Computed values

[r²SCAN+rVV10] clean Ru(0001), HfCl4 adsorbed on a full inhibitor layer of butylphosphonic acid (bound by BuPO3H2 → PC4H10O3* + ½ H2; 5.7 per nm²), less one molecule per cell,, 1.57 nm² supercell (remark: the reference layer relaxed to a lower form): shortest distance from the molecule's Hf to an inhibitor's H = 3.07 Å, vertical distance of the precursor's Hf above the undisturbed layer's highest heavy atom = 2.3 Å, net Bader charge of the adsorbed molecule = -0.05 e
[r²SCAN-D4//ωB97X-D3(BJ)] gas-phase dissociation GeH3(SMe) → GeH2(SMe) + H (remark: not checked against measurements): BDE at 0 K = 3.27 eV